Simulation summary

Calculations on a sheet of NbOI2-type TaOFCl, F side up and Cl side down (optimized from a polar starting geometry) with r2SCAN (remark: not checked against measurements; it has no polar well) yield a lattice parameter along the M–O–M chain direction of 3.824 Å, a halogen-bridged-axis lattice constant of 6.304 Å, a thickness from atomic positions (z_max − z_min) of 3.53 Å, a dimerization, long minus short halogen-bridged metal–metal distance of 0.710 Å and an electrostatic potential jump across the slab, top minus bottom vacuum of -1.063 V.